Simulation summary

Calculations on the reaction Ti(NH3)CpCl* → Ti(HCl)(NH2)(Cp)* on N/Ti-terminated TiN(100) with harmonic transition-state theory on r2SCAN+rVV10//rev-vdW-DF2 (remark: the same calculation in rev-vdW-DF2 missed its lab check on barriers; the path's real top is probably higher; probably too high; only an estimate, as no saddle converged) yield a log10 of the rate constant of the forward reaction in s⁻¹ at 200 °C of -19.9, a log10 of the rate constant of the forward reaction in s⁻¹ at 300 °C of -14.2 and a log10 of the rate constant of the forward reaction in s⁻¹ at 400 °C of -10.2.
With transition-state theory on ωB97M-V//r2SCAN+rVV10, we obtain for the reaction O-Si(OEt)3* + H2O → O-Si(OH)(OEt)2* + EtOH (co-reactant's ligand exchange; following O-H* + Si(OEt)4 → O-Si(OEt)3* + EtOH; the grafted Si is bonded to two O of the surface) on hydroxylated monoclinic HfO2(-111), with 2.3 terminal OH and 2.3 bridging OH per nm² (1.31 nm² cell) (remark: r2SCAN+rVV10 missed its lab check on barriers; a higher saddle may lie on the way; the barrier may be largely the molecule's release from another site) a lg(r/s⁻¹) per free surface site, gas → TS, 1 Torr, 400 °C of -2.7, a log10 of the rate constant in s⁻¹ from the adsorbed state at 100 °C of -12.6, a log10 of the rate constant in s⁻¹ from the adsorbed state at 200 °C of -7.2, a log10 of the rate constant in s⁻¹ from the adsorbed state at 300 °C of -3.7 and a log10 of the rate constant in s⁻¹ from the adsorbed state at 400 °C of -1.2.
Calculations on Cl GB diffusion, Σ5 (001) twist boundary in fcc Cu with DFT-PBEsol (remark: the same calculation in r2SCAN missed its lab check) yield a ΔE_sub of Cl relative to the most stable Cl state there of 0.00 eV, a relative stability of the Cl_Cu–V_Cu pair (energy above the most stable Cl state there) of 0.10 eV and a relative energy of the Cl interstitial or interstitialcy, referenced to the most stable Cl state there of 0.57 eV.
Calculations on Ruddlesden-Popper Ba5Zr4O13 (stress-free, space group C2/c, the ideal Ruddlesden-Popper cell's axes a ≤ b, single domain at 0 K and fixed strain) with DFT-PBEsol (remark: not checked against measurements; its symmetry isn't settled) yield a ΔD/(ε0 ΔE) along b between E = ±1 MV/cm of 54.5, a change in polarization along b on applying 1 MV/cm of 4.74 μC/cm2 and a stored energy density at 1 MV/cm along the b axis of 2.37 J/cm³.
With r2SCAN+rVV10, we obtain for the reaction O-H* + SiH3(NiPr2) → O-SiH3* + HNiPr2 (first ligand exchange) on α-quartz SiO2(0001) with 9.7 geminal silanol groups per nm² (periodic surface cell, 1.44 nm²) a zero-point energy correction to the adsorption energy before reaction of -0.01 eV and a ΔZPE of reaction (separated reactants → separated products) of 0.03 eV.
Calculations on the gas-phase protolysis MgCp2 + N2H4 → Mg(NH2NH)Cp + CpH with transition-state theory with Eckart tunneling on PW6B95-D3(BJ)//ωB97X-D3(BJ) (remark: the same calculation in ωB97M-V missed its lab check on rates) yield a log10 k at 100 °C (high-pressure limit, k in cm³ molecule⁻¹ s⁻¹) of -23.9, a log10 k at 200 °C (high-pressure limit, k in cm³ molecule⁻¹ s⁻¹) of -21.7, a log10 k at 300 °C (high-pressure limit, k in cm³ molecule⁻¹ s⁻¹) of -20.2 and a log10 k at 400 °C (high-pressure limit, k in cm³ molecule⁻¹ s⁻¹) of -19.1.
With RPBE//r2SCAN+rVV10, we obtain for the ligand transfer O* + BF3 → O-BF2* + F*, which hands F to a top Y atom (originally bonded to 5 O) on bare bixbyite Y2O3(111) surface (1.94 nm^2 surface supercell) (remark: not checked against measurements; the ligand ends on another atom) a ΔE from the separated reactants to the product of -2.17 eV.
With rev-vdW-DF2, we obtain for an ordered monolayer of the thiol C6H6S (R-SH → RS* + H*, R = phenyl, H* on a surface anion) on bare rutile GeO2(110) (remark: not checked against measurements; sensitive to the slab's thickness; a small difference, which magnifies errors) a reaction energy per additional molecule as coverage goes from 2.80 to 3.74 nm⁻² (negative if favourable) of -0.1 eV.